Simulation summary

With r2SCAN shifted to the HSE06 gap, we obtain for Sr3EuIrO6 [R-3c] a refractive index at long wavelengths of 2.25, an electronic permittivity of 5.05, a refractive index at 589 nm of 2.56, a birefringence at long wavelengths of 0.497, a birefringence at 589 nm of 1.728 and an onset of direct absorption at 1 per μm of 1.67 eV.